Calculated properties

Task: estimate the MACE-MPA-0 (machine-learned potential) result for Y₄CNO₂ (space group I4/mmm) (remark: without LO-TO splitting).
Answer: highest optical phonon frequency at Γ 455 cm^-1

Q: What does PBEsol give for Cd₂GeSiP₄ (space group I-4) (at 3 GPa)?
A: The calculated energy band gap is 1.26 eV.

Task: estimate the r²SCAN result for MgSn₂O₅ (space group Cmcm) (remark: without LO-TO splitting).
Answer: highest optical phonon frequency at Γ 754 cm^-1

Task: estimate the PET-MAD-S 1.6+D3(BJ) (machine-learned potential) result for LaSc₂F₃At₆ (space group Cm).
Answer: atomic volume 28.2 A^3/atom

Task: estimate the PBEsol result for CsSrIrH6 (space group F-43m) (remark: without LO-TO splitting).
Answer: highest optical phonon frequency at Γ 1992 cm^-1

Q: What does PBEsol give for MgScZr₂N (space group P4/mmm)?
A: The min. optical phonon freq. at Γ (imag. as negative) is 182.4 cm^-1, the phonon contribution to the basal-plane electrical resistivity at 300 K is 24.56 μΩ-cm, the e-ph resistivity at 300 K (I ∥ c) is 19.22 μΩ-cm, the λe-ph is 0.269 and the mean free path le of conduction electrons at 300 K is 7.530 nm.

Task: estimate the r²SCAN result for Pt₂Rh (space group I4/mmm).
Answer: resistivity ρ at 300 K 11.5 μΩ-cm

Q: What does SOGGA give for LaHg₃Si (space group Fmm2)?
A: The electronic DOS in a window of about ±0.4 eV centered on the Fermi energy is 0.323 states/eV per atom.

Task: estimate the MS-PBEl result for NiAlGe (space group F-43m) (+0.8% uniaxial strain along [110]).
Answer: atomic volume 14.7 A^3/atom

Q: What does optB88-vdW give for SrClBr (space group R-3m) (on the lattice of BaClBr)?
A: The min. optical phonon freq. at Γ (imag. as negative) is 52.29 cm^-1.

Task: estimate the PBEsol result for Hf2CSn (space group R3m).
Answer: atomic volume 17.0 A^3/atom

Task: estimate the PBEsol result for Pb₂AlTaO₆ (space group Fm-3m) (-3% biaxial strain in the (001) plane, other dimensions held).
Answer: calculated energy band gap 2.43 eV